Computed values

| Crystal | Case | Method | Remark | Fluorine binding energy relative to the interstitial 8.8 Å inside Si0.5Ge0.5, with the Fermi level at the valence band maximum of Si0.5Ge0.5 (positive if bound) [eV] | Energy gained by moving F from an interstitial site 8.8 Å into Si0.5Ge0.5 to the bound site, EF at the gap centre of Si0.5Ge0.5 [eV] | Fluorine binding energy (> 0 if bound) relative to the interstitial 8.8 Å within Si0.5Ge0.5, EF at the CBM of Si0.5Ge0.5 [eV] |
|---|---|---|---|---|---|---|
| Si_2Ge≡Ge• dangling bond with added F, near the SiO2/relaxed Si0.5Ge0.5(001) interface | 0.6 Å into the Si0.5Ge0.5 from interface 2 | DFT (r2SCAN) | one site in one model; the site was built around H, so may be tight; a lower structure may be missing; not checked against measurements | 1.61 | 1.80 | 1.20 |